Computed values

Within HSE06, CaPt2Au4 in I4/mmm (-2.4% uniaxial strain along [110]) is found to have a theoretical band gap E_g of 0.0 eV.
Within SCAN, TaAg in No. 123 is found to have a theoretical band gap E_g of 0.0 eV.
Within HSE12s, A15 Nb₃Pt (-2% biaxial strain parallel to (110)) is found to have a theoretical band gap E_g of 0.0 eV. In experiments on unstrained Nb3Pt (A15, Pm-3n), the band gap is 0 eV (a metal, no gap).
Sr₂InBi₅ in No. 65 (applied [100]–[010] shear of +4.5%) was studied in HSE06, where its theoretical band gap E_g equals 0.0 eV.
Within HSE06, In3S in Imm2 (remark: doubtful: it relaxed to a cell whose proportions differ from the given one's by over 8%) is found to have a theoretical band gap E_g of 0.0 eV.
Ru₃OsTe₄Se₄ in No. 12 was studied in HSE12s, where its theoretical band gap E_g equals 0.5 eV.
CuAu-ordered CuInS2 in P-4m2 (+0.8% biaxial strain in the (001) plane) was studied in PBE0, where its theoretical band gap E_g equals 1.3 eV. In experiments on unstrained CuInS2 (chalcopyrite, I-42d), the band gap is 1.53 eV (300 K).
Sc4Ru3Pd in Cmmm was studied in GAM, where its theoretical band gap E_g equals 0.0 eV.
Cd₅ZnS₂Te₄ in No. 8 (+3% biaxial strain parallel to (001)) was studied in r²SCAN, where its theoretical band gap E_g equals 0.8 eV.
Within r2SCAN+SOC, Ge₄Si₇C in No. 156 is found to have a theoretical band gap E_g of 0.0 eV.
Within r²SCAN, TaTiWMo₅ in No. 107 is found to have a theoretical band gap E_g of 0.0 eV.
melilite-type Sr₂MnGe₂OS₆ (ferromagnetic (100) planes stacked antiferromagnetically) was studied in HSE06, where its theoretical band gap E_g equals 3.5 eV. As measured, Sr2MnGe2OS6 (tetragonal, P-421m) has a band gap of 3.51 eV.